| formula | space group | method | remark | energy of mixing from Sr3Fe2SnO9 and Ba3Fe2SnO9 in the P-3m1 structure [meV/atom] |
|---|---|---|---|---|
| BaSr$_2$Fe$_2$SnO$_9$ | #164 | HSE06 hybrid DFT | doubtful: the cell and its end members may not have kept one structure | 6.439 |